gaseous FeBr(CO)4, name: bromotetracarbonyliron by ωB97X-D3(BJ) => ZPE correction 0.939 eV
W(110) with 8.0×10¹⁴ F/cm² on its terrace, etch step *WO2 + *F → WO2F(g) (the W is an adatom, and takes F from the terrace), 1.13 nm^2 surface supercell by RPBE//r2SCAN+rVV10 (remark: not checked against measurements; a higher saddle may lie on the way; the open-shell product is less sure) => E_a,overall (largest rise from any state to a later one, incl. desorption) 2.58 eV
Ru(0001) surface with a monolayer of hydrogen adsorbed at fcc hollow sites, C atom (in C9H24NO3Si, which has no bond to the surface; bonded to 2 H, O and C; 3.9 Å above the adsorbate-free surface's top heavy atom) of reacted (3-aminopropyl)triethoxysilane (turned into C9H24NO3Si (with H from the slab, with no bond to the surface)), adsorbate coverage of 0.63 per nm² by r2SCAN ΔSCF on r2SCAN+rVV10 geometries (remark: not checked against measurements; other products may be lower) => initial-state part of the C 1s shift (relative to C bonded to 2 H, O and C in gaseous APTES, after adding the adsorbate-free surface's work function) 1.15 eV
an O vacancy with added N near the interface of amorphous Al2O3 on amorphous InGaZnO4, 1.5 Å into the amorphous InGaZnO4 from interface 1 by TASK (remark: one site in one model; shallow levels aren't counted; the passivant doesn't stay bonded at the defect; the defect moves or rebonds away from this site; a nearby site is lower; a lower state of another sort isn't counted; includes a wider rearrangement of the stack; its depth differs with its charge) => equilibrium charge state for E_F = E_VBM of a-InGaZnO4 4 e, stable charge state at the CBM of amorphous InGaZnO4 -1 e
bare Mo(110), reaction SiH2(NEt2)2 → SiH(NEt2)2* + H* (SiH2(NEt2)2 = bis(diethylamino)silane) at a full inhibitor layer of butanethiol (bound by BuSH → C4H9S* + ½ H2; 5.9 per nm²), 1.54 nm² cell, gas at 10 Pa by transition-state theory on rev-vdW-DF2//r2SCAN+rVV10 (remark: not checked against measurements; a surface atom is drawn up, over an unknown barrier; from a constrained structure, not a true saddle; the final products' energy is unknown; with estimated vibrations) => log10(r_net / s⁻¹) per site at 150 °C, competing reactions neglected -76.6, log10(r_net / s⁻¹) per site at 250 °C, competing reactions neglected -62.6, log10(r_net / s⁻¹) per site at 350 °C, competing reactions neglected -53.0
amorphous multicomponent oxide with In, Ga and Zn cations in a mole ratio of 2:1:1, Zn atom (bonded to 4 O; 3.92 Å from the defect) at an O vacancy holding one H (charge -1; as H on metal; the missing O was bonded to 3 In and 1 Zn; nearest metals Zn at 1.8 Å, In at 2.2 Å, In at 2.7 Å, In at 2.8 Å and In at 3.4 Å) by HSE06 on r2SCAN geometries (remark: such values missed their lab check; a learned potential made the glass; it may ionize in a larger cell; metals trap two of the electrons, and in HSE06 such forms are almost never as stable as charge +1) => ⁶⁷Zn quadrupolar coupling constant C_Q 13.8 MHz
third transition state in the aqueous oxidation of the Si-As bond of Si(OH)3-AsH2 (a cluster model of arsenic-doped silicon) by peracetic acid, 3 further explicit waters, etchant at 1 mol/L, multistep oxidation; at this point: Si-As breaks by ωB97M-V/SMD//B3LYP-D4 => Si–As(leaving group) Wiberg bond index 0.40, IAO net charge q(Si) of the central atom 1.78 e, charge of the departing As atom in the intrinsic atomic orbital basis 0.72 e
the gas-phase dissociative ionization e⁻ + BH3(OMe2) → BH2(OMe2)⁺ + H + 2 e⁻ by ωB97M-V//ωB97X-D3(BJ) (remark: not checked against measurements) => thermodynamic threshold (T = 0 K) 9.29 eV
clean Ge(001)-2×1, reaction PH3(g) → PH2* + H* (dissociative adsorption; PH2 goes to the Ga atom and H to the Ge atom) at the two atoms of one dimer (bare Ge and bare Ga), 2.56 nm² cell by rev-vdW-DF2//r2SCAN+rVV10 (remark: not checked against measurements; the adsorbed state is at another site) => pre-reaction adsorption energy, negative when bound -0.83 eV
interstitial H near the interface of SiO2 on Si(110), 5.2 Å into the amorphous SiO2 from interface 2, bonded to 1 O at charge +1, bonded to 1 Si at charge -1 by TASK (remark: one site in one model; a lower state of another sort isn't counted; its depth differs with its charge; the same calculation in HSE06 missed its lab check) => Hubbard U of the defect level, U_eff, with q = 0 as the middle charge state -1.16 eV
anatase cell of 16 TiO2 units with Sc occupying 3 of the Ti sites and 1 of the interstitial sites, stress-free, lowest-energy arrangement identified by DFT-PBEsol (remark: the same calculation in r2SCAN+rVV10 missed its lab check; the rutile cell can't hold a distortion that may lower it; these methods wrongly put other TiO2 phases below rutile) => ΔE vs. rutile -27.0 meV per formula unit
clean monoclinic ZrO2(-111) surface, N atom (bonded to 2 C, and to Zr of the surface) of intact adsorbed pyridine, adsorbate coverage of 0.75 per nm² by r2SCAN ΔSCF on r2SCAN+rVV10 geometries (remark: not checked against measurements) => core-level N 1s binding-energy shift (relative to N bonded to 2 C in gaseous pyridine) 0.56 eV, initial-state part of the N 1s shift (relative to N bonded to 2 C in gaseous pyridine) 2.03 eV, final-state (screening) part of the N 1s shift (relative to N bonded to 2 C in gaseous pyridine) -1.47 eV